Computed values

Crystal, Symmetry, Method, Remark, "E_mix (ref. GeHf3O8 and GeSn3O8, both P-4m2) [meV/atom]"
GeHf2SnO8, P-4m2, MACE-MPA-0 (machine-learned potential), doubtful: the cell and its end members may not have kept one structure, -37.67